rutile titanium(IV) oxide by GLLB-SC => theoretical minimum direct gap minus fundamental gap from GLLB-SC 0.00 eV
Sr₃Sc₄O₉ [No. 146] by GLLB-SC => theoretical minimum direct gap minus fundamental gap from GLLB-SC 0.00 eV